Calculated properties

m-Hf0.5Zr0.5O2 (011) slab in vacuum (P21/c, 8 cation layers), interleaved Hf and Zr planes, top and bottom surfaces each with 3 H2O adsorbed per 38 Å² cell; r2SCAN on r2SCAN+rVV10 geometries (remark: not checked against measurements); excess energy over the bulk monoclinic (P21/c) polymorph and free H2O molecules at 0 K: -69.0 meV per cation
freestanding ZrO2 membrane with (110) faces and 2 cation layers, derived from the tetragonal P42/nmc polymorph, planes indexed using lattice constants 3.6, 3.6, 5.2 Å, after adsorption of 2 H2O on each face of the 26 Å² cell; one-shot HSE06 on r2SCAN+rVV10 orbitals and geometries (remark: not checked against measurements); excess energy over the bulk monoclinic (P21/c) polymorph and free H2O molecules at 0 K: 10.7 meV per cation; bulk energy of the parent phase with respect to monoclinic P21/c bulk: 96.6 meV per cation
slab model of the orthorhombic Pca21 HfO2 (100) surface (free-standing, 6 cation layers), polar axis: c, adsorbed H2O: 1 per face, cell area: 25 Å²; PBEsol on r2SCAN+rVV10 geometries (remark: not checked against measurements); excess energy over the bulk monoclinic (P21/c) polymorph and free H2O molecules at 0 K: 158.7 meV per cation; bulk energy of the parent phase with respect to monoclinic P21/c bulk: 60.0 meV per cation